Within rev-vdW-DF2, the reaction Ru(acac)2(CO)2* → Ru(CH3C(O)CC(CH3)O)(acac)(CO)2* + H* on Al-terminated RuAl(100) precovered with 2.5 CH3 per nm² (1.61 nm² cell, acac: acetylacetonate) (remark: this method missed its lab check on clean surfaces' barriers; the barrier may be far too high, as the path may not begin at the reactant's lowest pose; the clean surface was searched harder than the layer) is found to have a ΔETS relative to the clean surface (gas-phase reference for both) of 0.26 eV. Within LDA, zb-GaN:Li,Ta with Li on 4.17% and Ta on 4.17% of cation sites (stress-free, one quasi-random Ga44Li2Ta2N48 cell) (remark: not checked against measurements) is found to have an energy referenced to the wurtzite polymorph of 42.0 meV per formula unit. Within r²SCAN ΔSCF, an O atom (neighbours Ga at 1.85 Å (which has 4 O), Zn at 2.01 Å (3 O), Zn at 2.07 Å (5 O), Ga at 2.13 Å (5 O); 2.76 Å from the defect) at an O vacancy (charge 0; the missing O was bonded to 1 Ga and 3 Zn; nearest metals Zn at 1.7 Å, Zn at 1.7 Å, Zn at 1.9 Å, Ga at 2.1 Å and Ga at 3.3 Å) in amorphous indium gallium zinc oxide with an atomic ratio of In:Ga:Zn = 1:3:6 (remark: not checked against measurements; a learned potential made the glass) is found to have an O 1s core-level shift (CLS) from the mean O binding energy in the pristine film of 0.05 eV. The point defect Ir(i) in hexagonal HfB2 in P6/mmm was studied in RPBE on r²SCAN geometries (remark: not checked against measurements; may not be converged with the cell's size; it pushes an atom of B off its site), where its heat of solution of Ir from bulk iridium equals 8.06 eV. Within PBE0-D3(BJ) on r²SCAN+rVV10 geometries, the reaction Si-O + HBr → Si-Br + H-O of one molecule with one Si-O bond in bond-switch-generated a-SiO2 of normal density (mean over 3 typical bonds) (remark: barely checked against measurements; the glass is a bond-switching model; probably about 0.2 eV too low, to judge by coupled cluster on molecules; at some sites the attacked bond doesn't fully break; at some sites a higher saddle may lie on the way) is found to have an ETS (vs. free gas + empty glass) of 1.97 eV and a barrier height from the molecule's lowest-energy configuration adjacent to the bond of 1.46 eV. Within r²SCAN-D4/SMD//B3LYP-D4, the aqueous cleavage of the Ti-O bond of Ti(OH)3-OTi(OH)3 (a cluster model of TiO2) by oxalic acid (3 further explicit waters, etchant at 1 mol/L, a path on which the metal first binds the new group) (remark: this method missed its lab check; includes the metal's uptake of water; the metal may hold too few waters; forms with a further bridge, which can be much lower, were left out) is found to have a G(reactant complex) − G(separated reactants) at 25 °C of -25.5 kJ/mol, a Gibbs energy of activation Δ‡G for TS1 measured from the isolated reactants (formation of the Ti-O bond, 25 °C) of -3.1 kJ/mol, a G(first intermediate) − G(separated reactants) at 25 °C (intermediate with the bond intact and a new non-water group on the metal) of -37.2 kJ/mol, a ΔG of the second intermediate vs. separated reactants (bond intact, new ligand other than H2O on the metal, 25 °C) of -81.1 kJ/mol, a ΔG(TS3, Ti–O cleavage) vs. separated reactants at 25 °C of -23.6 kJ/mol and a free energy of the product complex with respect to the isolated reactants at 25 °C of -53.7 kJ/mol. Within LAK ΔSCF on r²SCAN geometries, a hydroxyl's O at interstitial H (charge -1; with two electrons trapped on metals) in amorphous In-Zn oxide (In:Zn = 1:3) (remark: a learned potential made the glass; without the cell's charged background, about 0.2 eV higher per unit of positive charge; most sites may ionize in a larger cell; most sites include a lasting rearrangement of the glass; most sites are probably less stable than at charge +1) is found to have a ΔEB(O 1s) relative to the O average in the defect-free film (mean of 29 sites) of 1.13 eV, a minimum ΔEB(O 1s) over 29 sites, referenced to the mean for O in the defect-free film of 0.25 eV, an O 1s core-level shift (CLS) from the mean O 1s BE of the defect-free film, maximum across 29 sites of 1.89 eV, an average O 1s BE shift for the 3 sites with 2 In and 1 Zn nearest neighbors (vs. the O mean in the defect-free film) of 1.08 eV, an average O 1s BE shift for the 14 sites with 1 In and 2 Zn nearest neighbors (vs. the O mean in the defect-free film) of 1.14 eV and an O 1s XPS binding-energy shift from the element's average in the defect-free film (mean over the 7 sites 3-fold coordinated by Zn) of 1.10 eV. zinc blende GaN with Ca on 4.17% of the cation sites and Sn on 4.17% of the cation sites (stress-free, one quasi-random Ga44Ca2Sn2N48 cell) was studied in LDA (remark: the same calculation in HSE06 missed its lab check), where its calculated energy gap (counting any defect levels) equals 1.1 eV.